Computed values

At the phonons at Γ and the response to a field (r2SCAN+rVV10) level, monoclinic Sr₂Mg₂Sb₃ (space group C2/m) shows an ε_static as supplied to AMSET of 15.5 and a polar phonon effective energy ħω_eff of 20 meV.
According to phonons at Γ and the response to a field (r2SCAN), LiNbO3-type ZnSnO₃ (temperature: 300, bands: hse06, carriers: electrons, doping: 19) has an ε_static as supplied to AMSET of 15.8 and a polar phonon effective energy ħω_eff of 58 meV.
According to phonons at Γ and the response to a field (r2SCAN), monoclinic ordered AgGaTe₀.₅S₁.₅ (space group C2) has an ε_static as supplied to AMSET of 10.1 and a polar phonon effective energy ħω_eff of 31 meV.
At the phonons at Γ and the response to a field (r2SCAN+rVV10) level, tetragonal KPb₄LaSe₆ (space group I4₁/amd) (temperature: 600, bands: hse06, carriers: holes, doping: 19) shows an ε_static as supplied to AMSET of 82.6 and a polar phonon effective energy ħω_eff of 18 meV.
According to phonons at Γ and the response to a field (r2SCAN), tetragonal CuAuAl₂Te₄ (space group I4̄) (temperature: 600, bands: hse06, carriers: electrons, doping: 19) has an ε_static as supplied to AMSET of 11.5 and a polar phonon effective energy ħω_eff of 22 meV.
At the phonons at Γ and the response to a field (r2SCAN+rVV10) level, In2GaAlSiTe4 (space group P1) shows an ε_static as supplied to AMSET of 12.1 and a polar phonon effective energy ħω_eff of 22 meV.
According to phonons at Γ and the response to a field (r2SCAN), Ca6CBi2 (space group Fm-3m) (temperature: 900, bands: hse06, carriers: holes, doping: 19) has an ε_static as supplied to AMSET of 24.5 and a polar phonon effective energy ħω_eff of 21 meV.
At the phonons at Γ and the response to a field (r2SCAN+rVV10) level, tetragonal Cu₂AuTaTe₄ (space group P4̄2m) (temperature: 900, bands: hse06, carriers: electrons, doping: 19) shows an ε_static as supplied to AMSET of 9.7 and a polar phonon effective energy ħω_eff of 13 meV.
At the phonons at Γ and the response to a field (r2SCAN) level, triclinic Cu₇AgP₁₆ (space group P1) (temperature: 600, bands: hse06, carriers: holes, doping: 19) shows an ε_static as supplied to AMSET of 14.9 and a polar phonon effective energy ħω_eff of 17 meV.
At the phonons at Γ and the response to a field (r2SCAN) level, sulvanite-type Cu₃VTe₄ (temperature: 600, bands: hse06, carriers: holes, doping: 19) shows an ε_static as supplied to AMSET of 10.8 and a polar phonon effective energy ħω_eff of 13 meV.
At the phonons at Γ and the response to a field (r2SCAN+rVV10) level, AuS (space group P21/c) (temperature: 600, bands: hse06, carriers: holes, doping: 19) shows an ε_static as supplied to AMSET of 16.7 and a polar phonon effective energy ħω_eff of 14 meV.
According to phonons at Γ and the response to a field (r2SCAN), orthorhombic ordered SnSe₀.₂S₀.₈ (space group Ama2) (temperature: 600, bands: hse06, carriers: holes, doping: 19) has an ε_static as supplied to AMSET of 33.1 and a polar phonon effective energy ħω_eff of 29 meV.